DFT results

PBE predicts that S substituting for N (site 2 of 2) in Ta5NbN3 (Cm) (1 in 9) has a DOS within ~0.4 eV of E$_F$ of 0.458 states/eV per atom.
r2SCAN+rVV10 gives Br substituting for S in Pt2SSe2Te (P3m1) (1 in 4) a DOS within ~0.4 eV of E$_F$ of 0.294 states/eV per atom.
PBEsol gives Au substituting for Co in La2FeCoSi2 (P-4m2) (1 in 4) (remark: doubtful: the average over energy may be far from the value at the Fermi level itself, and can even change the other way) a DOS within ~0.4 eV of E$_F$ of 0.650 states/eV per atom.
r2SCAN gives strontium at the barium position in BaPtP (barium platinum phosphide) (P2$_1$3) (1 in 8) a DOS within ~0.4 eV of E$_F$ of 0.372 states/eV per atom.